First-principles data

Q: What does DD-PBE0 on HSE06 geometries give for the complex formed by F on the O site and Y on the Ge site in quartz-type germanium oxide (charge -1, spin 1/2, about C1 symmetry, nucleus: Ge with 3 O at 1.77 to 1.79 Å, with the most spin) (remark: this charge is never the stable one)?
A: The quadrupole coupling eQVzz/h of ⁷³Ge is 24.3 MHz and the net spin on the atom (in its Voronoi cell) is 0.484 electrons.